{"compound": "monoclinic ZnCd3SSe2Te", "space_group": "Cm", "method": "PBEsol", "longitudinal sound velocity vl (polycrystalline) [km s⁻¹]": 3.720, "transverse elastic wave velocity in the polycrystal [km s⁻¹]": 1.785, "ΘD (elastic) [K]": 199.2}
{"compound": "In3GaN4", "space_group": "P-43m", "method": "PBEsol", "longitudinal sound velocity vl (polycrystalline) [km s⁻¹]": 5.800, "transverse elastic wave velocity in the polycrystal [km s⁻¹]": 3.025, "ΘD (elastic) [K]": 414.4}
{"compound": "monoclinic KTlLi3I5 (potassium thallium lithium iodide)", "space_group": "Cm", "method": "PBEsol", "longitudinal sound velocity vl (polycrystalline) [km s⁻¹]": 2.328, "transverse elastic wave velocity in the polycrystal [km s⁻¹]": 1.243, "ΘD (elastic) [K]": 129.0}
{"compound": "cubic Rb2NaIrCl6 (rubidium sodium iridium chloride)", "space_group": "Fm-3m", "method": "MACE-MPA-0+D3(BJ) (machine-learned potential)", "longitudinal sound velocity vl (polycrystalline) [km s⁻¹]": 3.409, "transverse elastic wave velocity in the polycrystal [km s⁻¹]": 1.926, "ΘD (elastic) [K]": 214.6}
{"compound": "cubic Sr3CaCl8 (strontium calcium chloride)", "space_group": "Pm-3m", "method": "rVV10", "longitudinal sound velocity vl (polycrystalline) [km s⁻¹]": 4.482, "transverse elastic wave velocity in the polycrystal [km s⁻¹]": 2.183, "ΘD (elastic) [K]": 241.9}
{"compound": "cubic Ra2CdSeO6", "space_group": "Fm-3m", "method": "PET-MAD-S 1.6 (machine-learned potential)", "longitudinal sound velocity vl (polycrystalline) [km s⁻¹]": 4.771, "transverse elastic wave velocity in the polycrystal [km s⁻¹]": 2.734, "ΘD (elastic) [K]": 372.4}
{"compound": "cubic Cd3GeN", "space_group": "Pm-3m", "method": "PET-MAD-S 1.6 (machine-learned potential)", "longitudinal sound velocity vl (polycrystalline) [km s⁻¹]": 3.697, "transverse elastic wave velocity in the polycrystal [km s⁻¹]": 1.433, "ΘD (elastic) [K]": 182.8}
{"compound": "Sr2Al2Si2PN5", "space_group": "P1", "method": "PBEsol", "longitudinal sound velocity vl (polycrystalline) [km s⁻¹]": 7.732, "transverse elastic wave velocity in the polycrystal [km s⁻¹]": 4.334, "ΘD (elastic) [K]": 600.2}